Computed values

r²SCAN on r²SCAN+rVV10 geometries gives a C atom (in a molecule with no bond to the surface; bonded to 3 H and C; one of 4 alike) of intact adsorbed Si(OEt)4 on amorphous SiO2 surface at a coverage of 4.1 OH per nm² (coverage 0.69 per nm²) (remark: one small patch, and a learned potential made the glass; the surface is metastable, as it has a lower form) a ground-state partial charge on C from Bader analysis of 0.03 e, a Bader charge of C with the core hole (hole charge included) of -1.12 e, a Bader electrons gained by the adsorbate upon core-hole creation (overestimates the charge transfer) of 0.04 and a full span of initial-state C 1s XPS shifts within the set of like atoms (highest − lowest) of 0.52 eV.